DFT results

Calculations on ZrTi<sub>2</sub>C<sub>3</sub>(110) surface (I4/mmm) (t<sub>film</sub> = 8.9 Å) with r2SCAN meta-GGA yield a calculated band gap of 0.00 eV.
Calculations on ullmannite-type IrSbSe(001) surface (t<sub>film</sub> = 6.2 Å) with TASK yield a calculated band gap of 0.67 eV.